Calculated properties

At the r2SCAN on r2SCAN+rVV10 geometries level, one He atom in amorphous phase of ZrO2 (remark: not checked against measurements; a learned potential made the glass) shows an energy barrier for permeation from the gas phase to the highest saddle point on the most favourable path through the glass, median across 5 simulation cells of 2.02 eV and a median migration energy E_m of 5 model cells (deepest site to the peak of the lowest-barrier path across the glass) of 1.76 eV.
At the r2SCAN on r2SCAN+rVV10 geometries level, one Kr atom in phosphosilicate glass with one P to eight Si (modelled as Si32P4O74) (remark: not checked against measurements; the glass is a bond-switching model; in some cells the gas only turns or shifts at the saddle, or counted from a lower form of the glass) shows an energy barrier for permeation from the gas phase to the highest saddle point on the most favourable path through the glass, median across 5 simulation cells of 1.82 eV and a median migration energy E_m of 5 model cells (deepest site to the peak of the lowest-barrier path across the glass) of 1.74 eV.
According to r2SCAN+rVV10, one Ar atom in amorphous SiOCN network in which 11% of the atoms are hydrogen (simulation cell Si40O40N18C10H14) (migration bottleneck in a single cell, within a ring of 8 Si, 1 C, 2 N and 5 O, nearest atom of the unperturbed glass 2.12 Å from the center, Ar–H the shortest contact at 2.34 Å) (remark: not checked against measurements; the glass is a bond-switching model) has an activation energy for permeation, from the gas phase to the top of the easiest path through the glass of 0.48 eV, a migration barrier from the lowest-energy site to the highest saddle point on the most favorable path through the glass of 0.74 eV and a zero-point vibrational energy correction to the permeation barrier height of 0.02 eV.
According to r2SCAN on r2SCAN+rVV10 geometries, one HCl molecule in amorphous SiC:H dielectric whose H atomic fraction is 42% (represented by Si40C44H60) (single-cell bottleneck, center-to-nearest-atom distance 1.55 Å in the pristine glass, closest gas–glass approach 1.39 Å between H and H) (remark: not checked against measurements; the glass is a bond-switching model; for the intact gas, which may also react with the glass) has an activation energy for permeation, from the gas phase to the top of the easiest path through the glass of 1.66 eV and a migration barrier from the lowest-energy site to the highest saddle point on the most favorable path through the glass of 1.50 eV.
At the PBE0-D3(BJ) on r2SCAN+rVV10 geometries level, one Ar atom in amorphous HfSiO4 (remark: not checked against measurements; a learned potential made the glass; in some cells the top is approximate, as no saddle converged) shows an energy barrier for permeation from the gas phase to the highest saddle point on the most favourable path through the glass, median across 5 simulation cells of 2.11 eV and a median migration energy E_m of 5 model cells (deepest site to the peak of the lowest-barrier path across the glass) of 2.02 eV.
At the rev-vdW-DF2 on r2SCAN+rVV10 geometries level, one CO molecule in densified amorphous SiO2 (remark: not checked against measurements; the glass is a bond-switching model) shows an energy barrier for permeation from the gas phase to the highest saddle point on the most favourable path through the glass, median across 5 simulation cells of 1.98 eV and a median migration energy E_m of 5 model cells (deepest site to the peak of the lowest-barrier path across the glass) of 2.00 eV.
According to PBE0-D3(BJ) on r2SCAN+rVV10 geometries, one HCl molecule in fluorinated silica glass (SiOF) at 7 at.% F (simulated as Si36F8O68) (in a ring of 11 Si and 11 O atoms at the bottleneck of a single cell, with a closest contact of 2.31 Å (H–F), centered 2.2 Å from the nearest atom in the unperturbed amorphous structure) (remark: not checked against measurements; the glass is a bond-switching model) has an activation energy for permeation, from the gas phase to the top of the easiest path through the glass of 0.68 eV and a migration barrier from the lowest-energy site to the highest saddle point on the most favorable path through the glass of 1.06 eV.
At the r2SCAN on r2SCAN+rVV10 geometries level, one triplet O2 molecule in borophosphosilicate glass (Si28B6P4O75, B:P:Si = 3:2:14) (at one cell's bottleneck, in a ring of 7 Si, 1 B, 3 P and 11 O atoms, centred 2.42 Å from the nearest atom of the undisturbed glass, closest contact O to O 2.57 Å) (remark: not checked against measurements; the glass is a bond-switching model; the search can miss sites where the gas takes an electron or reacts) shows an activation energy for permeation, from the gas phase to the top of the easiest path through the glass of 0.52 eV and a migration barrier from the lowest-energy site to the highest saddle point on the most favorable path through the glass of 0.62 eV.